According to VASP (PBE), zinc-blende SiC(111) with CN bound to its C face (strain −1%) has a grafting energy of 1.01 eV per site, an ionisation potential of 11.2 eV and an electron affinity of 9.88 eV.
According to r2SCAN+U (on a learned potential's structures, which DFT didn't relax again where its forces were small, with any size correction from that potential's own relaxations), heterogenite-3R (cobalt oxyhydroxide) (ion: Cu, by: interstitial, directions: 1) has a migration barrier for interstitial Cu of 0.23 eV.